Simulation summary

cubic Cs2AgRhF6 [Fm-3m, #225]
functional: PBEsol
remark: without LO-TO splitting
highest Γ-point phonon frequency: 467 cm^-1

B2 AgSc, biaxially strained by +1% in the (001) plane
functional: LDA
remark: without LO-TO splitting
highest Γ-point phonon frequency: 170 cm^-1

Li4UO5 [I4/m], +1.5% biaxial strain in the (001) plane
functional: N12
remark: without LO-TO splitting
highest Γ-point phonon frequency: 707 cm^-1

HfPdCo [I4mm]
functional: PBEsol
remark: without LO-TO splitting
highest Γ-point phonon frequency: 203 cm^-1

monoclinic Sb8SeS5Te6 [Pm, #6]
functional: PET-OMat-S+D3(BJ) (machine-learned potential)
remark: without LO-TO splitting
highest Γ-point phonon frequency: 244 cm^-1

tetragonal BePbSn2As4 [I-4, #82]
functional: PET-MAD-S 1.6 (machine-learned potential)
remark: without LO-TO splitting
highest Γ-point phonon frequency: 433 cm^-1

rhombohedral Ca4As2HBr [R-3m, #166]
functional: PBEsol
remark: without LO-TO splitting
highest Γ-point phonon frequency: 665 cm^-1

tetragonal Li8Ge [I4/mmm, #139]
functional: PET-OMAD-S (machine-learned potential)
remark: without LO-TO splitting
highest Γ-point phonon frequency: 386 cm^-1

tetragonal Co2Pd2GeSi [P4mm, #99]
functional: HSE06
remark: doubtful; without LO-TO splitting
highest Γ-point phonon frequency: 353 cm^-1

orthorhombic TaAg6Al5 [Cmmm, #65]
functional: MACE-MPA-0 (machine-learned potential)
remark: without LO-TO splitting
highest Γ-point phonon frequency: 322 cm^-1

cubic KSbF6 [Fm-3m, #225]
functional: PBEsol
remark: without LO-TO splitting
highest Γ-point phonon frequency: 642 cm^-1

monoclinic Ba2Ni2Sn [C2/c, #15]
functional: SevenNet-0 (machine-learned potential)
remark: without LO-TO splitting
highest Γ-point phonon frequency: 124 cm^-1

tetragonal Mg2Zr2PdPtIn2 [P-4m2, #115]
functional: SevenNet-l3i5 (machine-learned potential)
remark: without LO-TO splitting
highest Γ-point phonon frequency: 230 cm^-1

orthorhombic TiHf2TaSi4 [Pmmm, #47]
functional: PBEsol
remark: without LO-TO splitting
highest Γ-point phonon frequency: 369 cm^-1

orthorhombic In2AlSb3 [Imm2, #44]
functional: PET-OMat-S+D3(BJ) (machine-learned potential)
remark: without LO-TO splitting
highest Γ-point phonon frequency: 300 cm^-1

rhombohedral RbIn2TiCl6 [R3, #146]
functional: PET-OMat-S (machine-learned potential)
remark: without LO-TO splitting
highest Γ-point phonon frequency: 262 cm^-1

orthorhombic Mn3Ni5 [Cmmm, #65]
functional: MEAM (force field)
remark: doubtful: it relaxed to a cell whose proportions differ from the given one's by over 8%; without LO-TO splitting
highest Γ-point phonon frequency: 296 cm^-1

Si4Ge3Sn [Pmm2], +3% biaxial strain in the (010) plane
functional: r²SCAN
remark: without LO-TO splitting
highest Γ-point phonon frequency: 391 cm^-1

tetragonal Cr3Ga2 [P4/mbm, #127]
functional: MACE-MPA-0 (machine-learned potential)
remark: not the ground state; without LO-TO splitting
highest Γ-point phonon frequency: 320 cm^-1

hexagonal Y3PdNiCuIn3 [P-6, #174]
functional: HSE06
remark: without LO-TO splitting
highest Γ-point phonon frequency: 190 cm^-1

cubic Zn4P [Pm-3m, #221]
functional: PET-OMAD-S (machine-learned potential)
remark: without LO-TO splitting
highest Γ-point phonon frequency: 391 cm^-1

orthorhombic Rb2PdF3Cl [Amm2, #38]
functional: r²SCAN
remark: without LO-TO splitting
highest Γ-point phonon frequency: 508 cm^-1

rhombohedral Sc2Fe17 [R-3m, #166]
functional: MACE-MPA-0 (machine-learned potential)
remark: without LO-TO splitting
highest Γ-point phonon frequency: 252 cm^-1

monoclinic Cs2PbZn2S4 [C2/m, #12]
functional: PBEsol
remark: without LO-TO splitting
highest Γ-point phonon frequency: 314 cm^-1

tetragonal InAl2 [I4/mmm, #139]
functional: MACE-MPA-0 (machine-learned potential)
remark: without LO-TO splitting
highest Γ-point phonon frequency: 225 cm^-1

PtFe4Ni3 [C2]
functional: PET-OMat-S (machine-learned potential)
remark: without LO-TO splitting
highest Γ-point phonon frequency: 268 cm^-1

tetragonal PdFe2CoNi [P4mm, #99]
functional: PET-OMat-S (machine-learned potential)
remark: without LO-TO splitting
highest Γ-point phonon frequency: 265 cm^-1

tetragonal Zr2Hf4TaMoGe4 [I4mm, #107]
functional: PET-OMAD-S (machine-learned potential)
remark: without LO-TO splitting
highest Γ-point phonon frequency: 261 cm^-1

monoclinic La2YLuO6 [Pm, #6]
functional: MACE-MPA-0 (machine-learned potential)
remark: without LO-TO splitting
highest Γ-point phonon frequency: 524 cm^-1

Mg2Cd3S4Se [I-4m2]
functional: PET-OMat-S (machine-learned potential)
remark: without LO-TO splitting
highest Γ-point phonon frequency: 348 cm^-1

orthorhombic C5H3Br2N [Fmm2, #42]
functional: LDA
remark: without LO-TO splitting
highest Γ-point phonon frequency: 3051 cm^-1

cubic CaTiIrAl [F-43m, #216]
functional: N12
remark: without LO-TO splitting
highest Γ-point phonon frequency: 333 cm^-1